We ran rev-vdW-DF2 on C2 adsorbed on the Al/Co-terminated CoAl(110) surface (remark: the program warned about an electronic state) and found that its adsorbate net charge from Bader charge analysis is -1.75 e, its work-function difference between the surface with and without the adsorbate, one adsorbate per 0.91 nm² is 0.23 eV and its highest harmonic wavenumber of the adsorbate is 1585 cm-1.
We ran r²SCAN on r²SCAN+rVV10 geometries on reacted InCl3 (split into In (on Ni) and 3 × Cl (on Si)) on bare NiSi(010), in the setting Pnma, whose b is the shortest axis (coverage 0.89 per nm²) (remark: the thin slab distorts; the surface is metastable, as it has a lower form; other products may be lower) and found that its work function Φ of the adsorbate/substrate system is 4.58 eV.
When a Ga atom (neighbours O at 1.84, 1.85, 1.90 and 1.91 Å; nearest metal Zn at 3.07 Å; 2.88 Å from the defect) at interstitial H (charge +1; as a hydroxyl; nearest metals In at 2.4 Å, In at 2.6 Å, Ga at 2.9 Å, Ga at 3.0 Å and Zn at 3.2 Å) in low-density a-InGaZnO$_{4}$ (ρ = 5.24 g/cm³) is calculated with r²SCAN ΔSCF (remark: not checked against measurements; a learned potential made the glass; without the cell's charged background, about 0.2 eV higher per unit of positive charge), the Ga 2p XPS binding energy shift vs. the mean over Ga atoms in the defect-free film is 0.07 eV.
We ran transition-state theory on HSE06-D3(BJ)//r²SCAN+rVV10 on trichloro(cyclopentadienyl)hafnium adsorbed on a full inhibitor layer of acetic acid (bound by AcOH + OH* → C2H3O2* + H2O; 3.4 per nm²), less one molecule per cell, on amorphous SiO$_{2}$ film surface with an areal OH density of 4.1/nm² (1.45 nm² supercell) (remark: not checked against measurements; one patch of a glass that a learned potential made; the slab has a lower form; with estimated vibrations) and found that its molecular desorption activation energy from the local Arrhenius slope at 250 °C is 0.92 eV, its base-10 logarithm of the rate constant for desorption of the intact molecule in s⁻¹ at 150 °C is 6.8, its base-10 logarithm of the rate constant for desorption of the intact molecule in s⁻¹ at 250 °C is 9.0 and its base-10 logarithm of the rate constant for desorption of the intact molecule in s⁻¹ at 350 °C is 10.4.
When a Zn-on-W substitution in 2H-WS$_{2}$ (P6$_{3}$/mmc) is calculated with G₀W₀@r²SCAN + r²SCAN+rVV10 relaxation energies (remark: a lower state may be missing; not converged with the cell's size; not checked against measurements), the (-/0) defect level above the top of the valence band is 0.28 eV.
When Y on Ta's site in amorphous Ru50Ta50 (mean over sites) is calculated with r²SCAN (remark: not checked against measurements; a learned potential made the glass; only 2 sites gave a value), the substitutional formation energy referenced to bulk Y and bulk Ta is 0.84 eV.
We ran LDA on Ba-substituted perovskite SrTiO$_{3}$ (4 Ba on Sr sites per 8 formula units) (one quasi-random cell, (001) film clamped to the lattice of SrMoO3, space group Cc, pseudocubic axes a ≤ b) (remark: the same calculation in PBEsol on the r2SCAN+rVV10 structure missed its lab check; for one orientation of the dopants) and found that its high-frequency dielectric constant along a is 6.19, its ε$_{∞}$ (E ∥ b) is 6.19 and its clamped-ion dielectric constant in the c direction is 6.44.
When Sn$_{2}$Mg$_{2}$Ba (P4/nmm) (r²SCAN geometry) is calculated with r²SCAN + SOC, the ρ₀λ product along a (constant mean free path approximation) is 36.4 ×10⁻¹⁶ Ω m², the (ρ₀λ)_c, constant mean free path is 658 ×10⁻¹⁶ Ω m² and the resistivity times electron mean free path (same λ for all states, from the directional mean of the conductivity) is 53.2 ×10⁻¹⁶ Ω m².
When the ionization of [FeCl(H$_{2}$O)$_{5}$]²⁺ in water to H⁺ and the conjugate base [FeCl(OH)(H$_{2}$O)$_{4}$]⁺ is calculated with ωB97M-V/SMD//B3LYP-D4 with 12 explicit outer waters (remark: this method missed its lab check; the method's mean absolute error on like measurements is 1.6 log units), the acid dissociation constant (pKa) at 25 °C is 3.2 and the standard Gibbs free energy change for the reaction at 25 °C is 18.1 kJ/mol.
We ran HSE06 on an oxygen–aluminum divacancy in θ-Al$_{2}$O$_{3}$ (C2/m) (charge +2, spin 3/2, on the Al site with 4 O at a mean 1.77 Å and the O site with 3 Al at a mean 1.83 Å, about Cs symmetry, nucleus: O with 2 Al at 1.90 to 1.91 Å, with the most spin) (remark: the ground state is unsure) and found that its ¹⁷O principal hyperfine coupling constant (smallest in magnitude) is 28.6 MHz, its ¹⁷O A-tensor eigenvalue of intermediate magnitude is 29.2 MHz, its largest-magnitude principal value of the ¹⁷O hyperfine tensor is -104 MHz and its core spin-polarisation contribution to A$_{iso}$(¹⁷O) is 37.7 MHz.
We ran rev-vdW-DF2 on NCCN* dissociation to CCN* + N* at the (211) surface of rhodium (remark: not checked against measurements) and found that its reaction energy E$_{rxn}$, non-interacting separate adsorbates is -0.80 eV.
When a Be interstitial defect in diamond cubic Si (Fd-3m) (net magnetization 0 μB (q = +2), 1 μB (q = +1)) is calculated with HISS (remark: this method missed its lab check), the (+/2+) defect level above the top of the valence band is 0.55 eV and the (+/2+) defect level below the bottom of the conduction band is 0.87 eV.
When adsorbed SiI$_{3}$N(CH$_{3}$)$_{2}$ on Si-terminated Mo$_{5}$Si$_{3}$(110) is calculated with detailed balance with unit sticking on rev-vdW-DF2 (remark: this method missed its lab check on binding energies), the desorption rate constant at 200 °C, log10(k/s⁻¹) is 8.0, the desorption rate constant at 300 °C, log10(k/s⁻¹) is 9.7 and the desorption rate constant at 400 °C, log10(k/s⁻¹) is 10.9.
When the gas-phase reaction Ti(nBu)(NMe2)3 → TiH(NMe2)3 + C4H8 (C4H8: 1-butene) is calculated with ωB97M-V, the magnitude of the imaginary frequency at the transition state is 162 cm-1, the internuclear distance of the partially broken C-H bond in the activated complex is 1.974 Å, the internuclear distance of the partially broken Ti-C bond in the activated complex is 2.460 Å and the Ti-H distance of the forming bond at the TS is 1.721 Å.
When rupture of the Si–O linkage of SiF$_{3}$-OSiH$_{3}$ (a molecular model of SiO$_{2}$) on attack by HF together with H$_{3}$PO$_{4}$ in water (associative reaction path, 1 M etchant as a preformed complex, 3 added explicit waters) is calculated with r²SCAN-D4/SMD//B3LYP-D4 (remark: this method missed its lab check), the free energy of the pre-reaction complex with respect to the isolated reactants at 25 °C is 31.3 kJ/mol, the ΔG‡(TS1) vs. separated reactants (Si–F formation + H transfer, 25 °C) is 25.8 kJ/mol, the Gibbs free energy of the first intermediate (adduct) relative to the separated reactants at 25 °C is -1.0 kJ/mol, the ΔG‡(TS2) with respect to the separated reactants for Si–O bond formation at 25 °C is 28.4 kJ/mol, the ΔG(IM2) relative to isolated reactants (adduct, T = 25 °C) is 8.7 kJ/mol and the G$_{rel}$ of the 3rd intermediate (adduct, T = 25 °C, zero at isolated reactants) is -0.6 kJ/mol.
We ran scalar-relativistic r²SCAN on a single gas-phase pair of neutral Mn atoms (lowest state identified, spin-unrestricted SCF) and found that its net unpaired electron count at an internuclear distance of 0.35 Å is 0.00, its net unpaired electron count at an internuclear distance of 0.4 Å is 0.00, its net unpaired electron count at an internuclear distance of 0.45 Å is 2, its net unpaired electron count at an internuclear distance of 0.5 Å is 2, its net unpaired electron count at an internuclear distance of 0.6 Å is 2 and its net unpaired electron count at an internuclear distance of 0.7 Å is 2.